First-principles data

Q: What does PBEsol on HSE06 geometries give for the F<sub>O</sub>–C<sub>O</sub> complex in alpha-aluminum oxide (charge 0, spin 1/2, about C1 symmetry, nucleus: F with 2 Al at 1.84 to 1.90 Å, part of the defect, 2.71 Å from the atom with the most spin) (remark: in a test radical the isotropic part was over 25% off the all-electron value)?
A: The isotropic ¹⁹F hyperfine coupling a is -8.30 MHz and the axial ¹⁹F hyperfine coupling b (A∥ = a + 2b) is 4.65 MHz.